DFT results

Formula	Space group	System	Theory	Result
In2Al4As5Sb	P3m1, trigonal	-0.5% (0001) biaxial strain	hybrid DFT (HSE06)	computed lowest direct bandgap 1.157 eV; directionally averaged hole effective mass (harmonic mean) 0.264 m_0; strain energy per atom 0.607 meV per atom; mean in-plane normal stress in the tension-positive convention -0.743 GPa
PdAgSb4	P4/mmm	-	PBEsol+DMFT	largest screened d-shell local moment in the paramagnetic phase 0.000 Bohr magnetons; largest instantaneous d-electron local moment 0.732 Bohr magnetons; ratio of the quasiparticle effective mass to the band mass 1.005
Sc2GaAlN4	I-4, tetragonal	uniaxially strained by +3% along [110]	DFT (r2SCAN)	frequency of the lowest Γ-point optical mode (negative values denote imaginary frequencies) 231.0 cm^-1; orientationally averaged electronic relative permittivity εr,∞ 5.725; zero-frequency electronic refractive index (directional average) 2.393
MgCd2Hg2S5	R3m, rhombohedral	at p = 8 GPa	revTPSS	directionally averaged hole effective mass (harmonic mean) 0.273 m_0